First-principles data

Ag5Al3 (space group Amm2, orthorhombic) | DFT-r2SCAN | avg. imaginary dielectric constant from band-to-band transitions (800–2500 nm): 28.2 | mean absorption cross section per unit volume of a small sphere in water at wavelengths from 700 to 1350 nm: 5.2 μm² per μm³ | mean absorption cross section per unit volume of a small sphere in water at wavelengths from 400 to 700 nm: 13.2 μm² per μm³
Tm6Ni2Sn (space group Immm, orthorhombic) | DFT-r2SCAN | avg. imaginary dielectric constant from band-to-band transitions (800–2500 nm): 38.9 | mean absorption cross section per unit volume of a small sphere in water at wavelengths from 700 to 1350 nm: 5.7 μm² per μm³ | mean absorption cross section per unit volume of a small sphere in water at wavelengths from 400 to 700 nm: 17.4 μm² per μm³
TmCoGe2 (space group Cmcm, orthorhombic) | DFT-r2SCAN | avg. imaginary dielectric constant from band-to-band transitions (800–2500 nm): 22.5 | mean absorption cross section per unit volume of a small sphere in water at wavelengths from 700 to 1350 nm: 8.1 μm² per μm³ | mean absorption cross section per unit volume of a small sphere in water at wavelengths from 400 to 700 nm: 15.2 μm² per μm³
Fe3CoAl4 (space group P4/mmm) | DFT-r2SCAN | avg. imaginary dielectric constant from band-to-band transitions (800–2500 nm): 20.0 | mean absorption cross section per unit volume of a small sphere in water at wavelengths from 700 to 1350 nm: 3.7 μm² per μm³ | mean absorption cross section per unit volume of a small sphere in water at wavelengths from 400 to 700 nm: 14.8 μm² per μm³
Hf2CuSi2 (space group C2/m, monoclinic) | DFT-r2SCAN | avg. imaginary dielectric constant from band-to-band transitions (800–2500 nm): 25.7 | mean absorption cross section per unit volume of a small sphere in water at wavelengths from 700 to 1350 nm: 4.9 μm² per μm³ | mean absorption cross section per unit volume of a small sphere in water at wavelengths from 400 to 700 nm: 13.1 μm² per μm³
Co2Al (space group P-3m1, trigonal) | DFT-r2SCAN | avg. imaginary dielectric constant from band-to-band transitions (800–2500 nm): 23.8 | mean absorption cross section per unit volume of a small sphere in water at wavelengths from 700 to 1350 nm: 4.5 μm² per μm³ | mean absorption cross section per unit volume of a small sphere in water at wavelengths from 400 to 700 nm: 20.3 μm² per μm³